First-principles data

| Formula | Symmetry | System | Functional | Result |
|---|---|---|---|---|
| tetragonal ordered Hf₀.₅Ti₀.₅N | No. 129 | (1 0 0)-oriented surface, 6.3 Å thin film | PBE | density of states N(E) averaged over approximately EF ± 0.2 eV 0.541 states/eV per atom |
| Ca2AgGa | Amm2 | (010) surface, 4.1 Å film | PBE | density of states N(E) averaged over approximately EF ± 0.2 eV 0.746 states/eV per atom |
| cubic Fe₂RhCo | No. 225 | (1 1 0)-oriented surface, 8.2 Å thin film | PBEsol | density of states N(E) averaged over approximately EF ± 0.2 eV 0.769 states/eV per atom; spin polarization near EF -51.98 %; largest single-site spin moment (m_max) 3.009 Bohr magnetons |
| C54 TiSi₂ | - | (1 0 0)-oriented surface, 6.0 Å thin film | PBEsol | density of states N(E) averaged over approximately EF ± 0.2 eV 0.711 states/eV per atom |
| InBi | - | (100)-oriented film, ~12 Å thick, outermost Bi replaced by Sb | PBE | density of states N(E) averaged over approximately EF ± 0.2 eV 0.436 states/eV per atom |
| CaAl2C2 | P2/m | (110) surface, 10.0 Å film | PBEsol | density of states N(E) averaged over approximately EF ± 0.2 eV 0.212 states/eV per atom |
| CoAl2 | P-3m1 | (11-20) surface, 4.1 Å film | PBEsol | density of states N(E) averaged over approximately EF ± 0.2 eV 0.904 states/eV per atom; spin polarization near EF -47.38 %; largest single-site spin moment (m_max) 1.401 Bohr magnetons |
| rhombohedral Zr₂CN | No. 166 | - | PBE | density of states N(E) averaged over approximately EF ± 0.2 eV 0.249 states/eV per atom; avg. Fermi velocity vF 8.252 10⁵ m/s |
| rhombohedral ordered Zr₀.₅Ti₀.₅Ge | No. 166 | (112̄0)-oriented surface, 5.7 Å thin film | revPBE | density of states N(E) averaged over approximately EF ± 0.2 eV 0.770 states/eV per atom |
| orthorhombic ordered MoAs₀.₅P₀.₅ | No. 26 | (0 1 0)-oriented surface, 19.2 Å thin film | PBE | density of states N(E) averaged over approximately EF ± 0.2 eV 0.641 states/eV per atom |
| C40 TaSi₂ | No. 181 | (0001)-oriented surface, 6.6 Å thin film | PBE | density of states N(E) averaged over approximately EF ± 0.2 eV 0.887 states/eV per atom |
| orthorhombic Si₅C | No. 44 | (1 0 0)-oriented surface, 5.3 Å thin film | WC | density of states N(E) averaged over approximately EF ± 0.2 eV 0.548 states/eV per atom |